DFT results

| crystal | case | theory | remark | E_f (q = 0) [eV] | E_f (q = -1) [eV] | E_f (q = -2) [eV] |
|---|---|---|---|---|---|---|
| interstitially incorporated O2 molecule in amorphous gallium-zinc oxide (Ga:Zn molar ratio of 5:1) | at the edge of a void, where it stays an S = 1 O2 molecule at net charge 0, neither O attached to a metal, electron chemical potential at the CBM, O2 gas reservoir | DD-PBE0 | a learned potential made the glass; not checked against measurements, and a related check on crystals missed; without dispersion; one site in one model | 1.07 | -0.40 | -1.84 |